| Formula | Symmetry | Theory | Remark | Net magnetic moment [μB per atom] |
|---|---|---|---|---|
| Sc6CdTe2 | Pnma | PBEsol | - | 0.0 |
| Na2Pb3S4 | C2/m | r²SCAN+rVV10 | - | 0.0 |
| Cu2CdSiS4 | I-42m | r²SCANh | - | 0.0 |
| TmMnGe | Pnma | r2SCAN | 4f moments left out | 0.0 |